Computed values

compound & symmetry & case & functional & result \\
\hline
RbH₂SeI & Pmma, no. 51 & sodium on the rubidium site, sublattice concentration 1/8 & HSE06 & cell length a 10.04 Å; cell length b 5.128 Å; unit-cell edge length c 6.715 Å; mean dopant–neighbour distance over the 10 closest atoms 3.648 Å; change in cell volume per atom -2.673 % \\
LiNbO3-type MgTiO₃ & - & gallium on the titanium site, sublattice concentration 1/8 & r2SCAN & cell length a 5.067 Å; unit-cell edge length c 13.74 Å; mean dopant–neighbour distance over the 3 closest atoms 1.933 Å; change in cell volume per atom -0.071 % \\
AlB₂P₂As & - & (100) slab, slab thickness of about 9 Å, surface indexed in the ordered cell & PBEsol & cell length a 3.436 Å; cell length b 15.20 Å; average nearest-neighbor distance 2.049 Å; thickness d from the bottommost to the topmost atom 7.506 Å \\
NiCo2S4 & I41/amd & Sb substituting for Ni, 1 in 4 & r2SCAN & cell length a 6.692 Å; unit-cell edge length c 9.474 Å; mean dopant–neighbour distance over the 4 closest atoms 2.456 Å; change in cell volume per atom 5.688 % \\